DFT results

trigonal Zn5CaAs4 (P-3m1, no. 164)
functional: BLYP
E_f: -0.41 eV/atom

monoclinic SeOCl2 (P21/m, no. 11), at 1.5 GPa
functional: BLYP+D3
average volume per atom: 21.7 Å^3/atom

tetragonal Al3Ni2Mn (P4/mmm, no. 123)
functional: r²SCAN
mean density of states in a window of roughly ±0.4 eV centred on E_F: 0.446 states/eV per atom
maximum local spin moment: 3.110 Bohr magnetons

trigonal IrSr6O (P-31m, no. 162), -0.8% uniaxial strain along [0001]
functional: HSE06
calculated band-gap energy: 0.00 eV